First-principles data

[HSE06] AsO4Tl3 (No. 173): formation energy = -1.08 eV per atom
[PBEsol] Zr4GaN3 (Pm-3m): bulk modulus = 199 GPa
[HSE06] GeInN2Zr4 (No. 187): bulk modulus = 156 GPa
[optB88-vdW] Ca2Pd3Si (R-3m), +2% biaxial strain in the (11-20) plane: volume = 19.0 Å³ per atom